r2SCAN run on SrCa2B12O21 (space group Pm) finished: density = 3.57 g/cm³, energy above competing phases = 5 meV/atom, cohesive energy = 6.69 eV/atom
PBEsol+U+V (U and V by linear response) run on Al2CoO4 spinel, element: Co finished: largest moment of an atom by PBEsol+U+V = 2.50 μB
r2SCAN run on CeN2Y (space group R-3m) (remark: the magnetic order is undecided) finished: largest atomic moment = 0.55 μB, magnetisation = 0.00 T, size of the spin polarisation at Fermi level = 0.00 %, lead of parallel spins over the best other order = -3 meV per magnetic atom
HSE06 run on K2ZnZrSeS3 (space group P1) finished: computed least direct gap = 3.87 eV, computed band gap with spin-orbit coupling = 3.74 eV
r2SCAN run on Au4C2Ti3 (space group P6_3/mmc) finished: volume = 14.7 Å³/atom
HSE06 run on ordered Na0.5Li0.5BiSe2 (space group P2/m) finished: computed band gap = 1.65 eV
r2SCAN run on STa2 (space group P4/nmm) finished: computed band gap = 0.00 eV
r2SCAN run on Ca3GdLiO16Pd11 (space group Cm) finished: volume = 11.9 Å³/atom
r2SCAN+rVV10 run on Ag8Hg3RhSe8Sn4Te8 (space group C2), (001) slab finished: surface energy = 0.32 J/m2
r2SCAN run on LiZnFeMo3O8 (space group R3m) finished: largest atomic moment = 3.31 μB, magnetisation = 0.00 T, lead of parallel spins over the best other order = -5 meV per magnetic atom
HSE06 run on Al2Cs3F6H3 (space group R-3c) finished: computed band gap = 6.64 eV
r2SCAN run on Cu7LiV6 (space group C2/m) finished: volume = 12.6 Å³/atom
RPBE run on AuPt7Zr2 (space group C2/m), (001) slab finished: adsorption energy of H by RPBE = -0.37 eV, adsorption energy of OH by RPBE = 0.83 eV, adsorption energy of H less that of OH by RPBE = -1.20 eV
r2SCAN+rVV10 run on Cd2Cs2HgTe4 (space group Ibam), (001) slab finished: ionization energy = 3.07 eV
LDA run on TiGaAlGe (space group P4/nmm) finished: volume = 14.9 Å³/atom
r2SCAN run on I3La5O18Sr2Th5 (space group Cmcm) finished: mean surface energy of the equilibrium shape = 0.40 J/m², share of the equilibrium shape on its main form of face = 66 %, flatness of the equilibrium shape = 1.47, elongation of the equilibrium shape = 1.93, sphericity of the equilibrium shape = 0.77, formation energy of a 5 nm particle = -3.517 eV per atom
PBEsol run on Ca3Hf5C5O3 (space group P4/mmm) finished: net moment = 0.00 μB/atom
DD-r2SCANH with spin-orbit coupling run on OSr (space group Pm-3m) finished: computed band gap = 5.37 eV; vs experiment: OSr (Fm-3m): band gap 5.8 eV
r2SCAN+rVV10 run on BaS4SiTl2 (space group P2_1/c), (100) slab finished: semilocal ionisation energy = 5.27 eV, semilocal electron affinity = 2.61 eV
r2SCAN+rVV10 run on chalcopyrite CuAlS2 (space group I-42d) finished: energy of formation = -0.98 eV/atom
a learned potential, on a structure that the potential relaxed and DFT didn't run on Ho6Ni16Si7 (space group Fm-3m) finished: volume by a learned potential, on a structure that it relaxed and DFT didn't = 13.69 Å³ per atom, formation energy by a learned potential, on a structure that it relaxed and DFT didn't = -0.694 eV per atom, energy above rivals by a learned potential, on a structure that it relaxed and DFT didn't = 11 meV per atom
r2SCAN run on Co7Ge4 (space group P63/mmc) finished: largest atomic moment = 2.00 μB, magnetisation = 0.56 T, size of the spin polarisation at Fermi level = 3 %, lead of parallel spins over the best other order = 13 meV per magnetic atom
PBEsol run on GaPbPt4Y2 (space group P-3m1) finished: bulk modulus = 136 GPa
r2SCAN run on RhPd2As6 (space group P21/c) finished: bulk modulus = 127 GPa